Computed values

Compound, Symmetry, Case, Theory, Remark, Result
tungsten, Im-3m, "ordered alloy formed by replacing 1 out of every 16 W atoms with Au, W15Au cell in Pm-3m, no net charge, uniaxial-stress tension in [100], other stress components zero", r2SCAN, -, tensile Cauchy stress σ at a strain of 1% 3.44 GPa; tensile Cauchy stress σ at a strain of 2.5% 8.09 GPa; tensile Cauchy stress σ at a strain of 5% 14.5 GPa; tensile Cauchy stress σ at a strain of 7.5% 19.1 GPa; tensile Cauchy stress σ at a strain of 10% 21.4 GPa; tensile Cauchy stress σ at a strain of 12.5% 22.1 GPa
tetragonal copper dialuminide, I4/mcm, "C16 structure, uniaxial tension along [110], all other stress components relaxed", RPBE, past the first instability in r2SCAN, tensile Cauchy stress σ at a strain of 5% 5.79 GPa; tensile Cauchy stress σ at a strain of 7.5% 8.03 GPa; tensile Cauchy stress σ at a strain of 10% 9.90 GPa; tensile Cauchy stress σ at a strain of 12.5% 11.2 GPa; tensile Cauchy stress σ at a strain of 13.7% 11.2 GPa; tensile Cauchy stress σ at a strain of 15% 11.2 GPa